With r2SCAN+rVV10, we obtain for CF2 on H-covered GaN(0001) where H occupies 3/4 of the top-layer Ga atoms (non-dissociative adsorption, θ = 0.95 nm⁻²) (remark: not checked against measurements; the slab has an unscreened polarization field; at best metastable, as a reacted form is lower in r2SCAN+rVV10) an adsorption energy (negative if bound) of -1.30 eV. Calculations on gaseous InBr2 (name: indium dibromide) with binary-encounter-Bethe (BEB) theory on G0W0 levels//ωB97X-D3(BJ) (remark: not checked against measurements) yield a Maxwellian electron-impact ionization rate coefficient at T_e = 2 eV of 5.6e-16 m³/s, a Maxwellian electron-impact ionization rate coefficient at T_e = 3 eV of 4.2e-15 m³/s, a Maxwellian electron-impact ionization rate coefficient at T_e = 5 eV of 2.4e-14 m³/s and a Maxwellian electron-impact ionization rate coefficient at T_e = 10 eV of 1.1e-13 m³/s.